| Crystal | System | Theory | Remark | Wall width 2ξ of a tanh profile [Å] |
|---|---|---|---|---|
| 180° polarization domain wall with (110) as its wall plane in ferroelectric tetragonal BaTiO3 | at -0.5% biaxial strain across the polar axis | r²SCAN+rVV10 | this method missed its lab check | 3.2 |
| 180° (10-10) wall in R3c-structured LiNbO3 | the X wall, at +3% biaxial strain across the polar axis | r2SCAN meta-GGA | - | 2.3 |